Computed values

Calculations on Al3Ni [Pm-3m, no. 221] with EAM (force field) yield a volume of 15.4 Å³ per atom.

With DFT (LDA), we obtain for thortveitite-type Cd2As2O7 (+1.5% equibiaxial strain in (001), other strain components zero) a hole mass (harmonic mean over directions) of 1.593 m_e, an energy relative to the unstrained cell of 4.142 meV/atom and a mean in-plane stress, positive in tension of 3.192 GPa.

With WC, we obtain for Zr3Si3N8 [R-3m, no. 166] a hole mass (harmonic mean over directions) of 0.626 m_e.

Calculations on NbW2Al6 [C222, no. 21] with DFT-PBE yield a density of states within about 0.2 eV of the Fermi level of 0.761 states/eV per atom.